{"compound": "gaseous RhFCl", "system": "name: chlorofluororhodium", "method": "CCSD(T)//ωB97X-D3(BJ)", "remark": "not checked against measurements; a ground state's spin is unsure", "adiabatic IP [eV]": 10.55}
{"compound": "clean (100)-oriented TiN surface", "system": "reaction MoF6 → MoF6* (between the inhibitors) at a full inhibitor layer of butanal (bound by butanal → C4H7O* + ½ H2; 5.6 per nm²), less one molecule per cell,, 1.78 nm² supercell, gas pressure 10 Pa", "method": "transition-state theory on r2SCAN+rVV10", "remark": "not checked against measurements; a lower path may exist; from a constrained structure, not a true saddle; the top may be a constrained point on the way into the layer; with estimated vibrations", "log₁₀ of the net reaction rate per surface site (s⁻¹) at 250 °C, side reactions ignored": -13.8, "log₁₀ of the net reaction rate per surface site (s⁻¹) at 400 °C, side reactions ignored": -7.5, "log₁₀ of the net reaction rate per surface site (s⁻¹) at 550 °C, side reactions ignored": -3.4}